Computed values

- tetragonal Sr3Zn2In intermetallic [P4/mmm, No. 123]: r²SCAN orbital-resolved DOS at EF for Sr 4d (eV⁻¹ per Sr atom) 0.63, orbital-resolved DOS at EF for Zn 3d (eV⁻¹ per Zn atom) 0.004, orbital-resolved DOS at EF for In 5s (eV⁻¹ per In atom) 0.045, orbital-resolved DOS at EF for In 5p (eV⁻¹ per In atom) 0.64
- orthorhombic VNi3Pd2 intermetallic [Cmmm, No. 65]: r²SCAN orbital-resolved DOS at EF for V 3d (eV⁻¹ per V atom) 1.26, orbital-resolved DOS at EF for Ni 3d (eV⁻¹ per Ni atom) 0.84, orbital-resolved DOS at EF for Pd 4d (eV⁻¹ per Pd atom) 0.45